Computed values

HSE06 predicts that Au1 Na3 Se2 (space group R-3c, no. 167) has a calculated lowest direct bandgap of 3.61 eV.

HSE06 gives NaTaSi2O7·3H2O (space group P1) a calculated lowest direct bandgap of 6.04 eV and a calculated band-gap energy (incl. SOC) of 5.96 eV.

HSE06 gives As3 Na1 Zn4 (space group R-3m, no. 166) a calculated lowest direct bandgap of 0.80 eV.

HSE06 gives rhombohedral BaBiO3 a calculated lowest direct bandgap of 1.82 eV and a calculated band-gap energy (incl. SOC) of 0.67 eV.

HSE06 predicts that layered LiCoO2 (space group R-3m, no. 166) has a calculated lowest direct bandgap of 4.32 eV.

HSE06 gives Ca1 O3 Ti1 (space group R-3, no. 148) a calculated lowest direct bandgap of 5.43 eV. Measurements on Ca1 O3 Ti1 (orthorhombic perovskite, Pnma) find a smallest direct gap of 3.5 eV (Gamma-Gamma, approximate).

HSE06 predicts that Ca1 H1 O4 Ta1 (space group Cm, no. 8) has a calculated lowest direct bandgap of 4.75 eV.

HSE06 predicts that Br1 Cl3 O3 Ta2 (space group Cm, no. 8) has a calculated lowest direct bandgap of 3.56 eV.